Simulation summary

AlGaN2 (P-4m2, No. 115) (4/4 superlattice) was studied in DFT (r2SCAN), where its electron effective mass m* equals 0.28 m₀.
HfZrS2Se2 (P3m1, No. 156) (2/2 superlattice) was studied in HSE06@PBE, where its calculated energy gap equals 1.3 eV.
Within DFT (PBE), CoIr (R-3m, No. 166) (1/1 superlattice) (remark: not the ground state) is found to have a theoretical density of 16.12 g cm⁻³, an avg. NN distance r_NN of 2.605 angstrom, a lattice parameter a of 2.666 angstrom, a unit-cell edge length c of 12.61 angstrom, an average distance between Ir and its 12 nearest neighbours of 2.635 angstrom and an average distance between Co and its 12 nearest neighbours of 2.635 angstrom.
Within DFT (PBEsol), TiMoN2 (P-6m2, No. 187) is found to have a mean atomic volume of 10 Å³/atom.
Within DFT (PBE), LaCoNiGe2 (P4/mmm, No. 123) (2/2 superlattice) is found to have a formation enthalpy of -0.6 eV/atom.
WSiGe (Cmmm, No. 65) (1/1 superlattice) was studied in DFT (PBE), where its K_0 equals 192 GPa.
MoWS3Se (P3m1, No. 156) (2/2 superlattice) was studied in DFT-LDA (remark: doubtful), where its electron effective mass m* equals 0.55 m₀.
Within WC, TiTaNbC3 (P3m1, No. 156) is found to have a DOS near E_F (about ±0.4 eV) of 0.316 states/eV per atom.
Within WC, HfTiC2 (C2/m) is found to have a DOS near E_F (about ±0.4 eV) of 0.165 states/eV per atom.
Within revPBE, AlGaP2 (P-4m2) (1 + 1 superlattice) is found to have an electron effective mass m* of 0.42 m₀.
Within AM05, ScYInGaN4 (R3m, No. 160) (1/1 superlattice) is found to have a harmonic average of the effective mass of holes over crystal directions of 0.615 m₀.
NiAs-type FeTe was studied in DFT (PBE), where its magnetic moment per atom equals 0.7 Bohr magnetons per atom.
A freestanding sheet of ScSbTe3 was studied in r2SCAN+rVV10 (remark: doubtful: it includes the strain energy of another functional's geometry), where its formation enthalpy equals -0.7 eV/atom.
Within DFT (PBE), LaPtGe (I41md, No. 109) is found to have a formation enthalpy of -1.1 eV/atom.
A freestanding sheet of CdF2 (2L, θ = 180°, F atop F) was studied in DFT-LDA, where its ionization potential (IP) equals 9.1 eV.
Within HSE06@PBE, a freestanding sheet of WSe2 (2L, parallel orientation, Se eclipsing Se) (remark: doubtful: the step to a band edge, which was taken from another method's bands, may not hold here) is found to have a calculated energy gap of 2.0 eV.